vitreous La2O3, reaction La-O + H2O → La-OH + H-O of one molecule with one La-O bond, at one 2.34 Å bond picked as typical, with the attacked La bonded to 7 O, and the leaving O to 4 La at angles of 96°, 102° and 102° to the bond, with the molecule beside it, before it reacts | r²SCAN+rVV10 (remark: a learned potential made the glass; other bonds change too) | La–O distance (attacked atom to leaving atom) 2.43 angstrom | d(La–O) between the attacked atom and the O from the molecule 2.77 angstrom | interatomic distance between the reacting molecule's O and the migrating H 1.04 angstrom | distance between the leaving-group oxygen and the transferring hydrogen 1.42 angstrom
the aqueous cleavage of the Si-N bond of Si(NH2)(OH)2-NHSiH3 (a cluster model of silicon nitride) by two HF, 3 further explicit waters, etchant at 1 mol/L, its parts already together, associative path | LC-ωPBE-D3(BJ)/SMD//B3LYP-D4 (remark: this method missed its lab check; probably overstates the barrier, as another protonated group would leave first; ωB97M-V's Si-N barriers are far below those from measured etch rates) | Gibbs free energy of activation ΔG‡ at 25 °C for the greatest climb from the reactants or any previously reached minimum 33.5 kJ mol⁻¹ | decadic logarithm of the Eyring–Polanyi rate per bond in s⁻¹ at 25 °C with the pre-formed etchant complex at 1 mol dm⁻³ 6.9